Computed values

1. MgZn3Se4 [P-43m], O on the Se site, chemically ordered alloy: DD-RSH-CAM only stable charge state 0.00 e
2. rock-salt PbSe [Fm-3m], S on the Se site: DD-RSH-CAM (remark: this method missed its lab check) only stable charge state 0.00 e
3. B4C [Cm], Li interstitial defect: r2SCAN with HSE06 band edges (remark: the carriers may be the host's own; a lower state may be missing; a further charge may be stable) only stable charge state 1 e
4. tellurobismuthite (Bi2Te3), Gd on the Bi site: DD-RSH-CAM (remark: this method missed its lab check) only stable charge state 0.00 e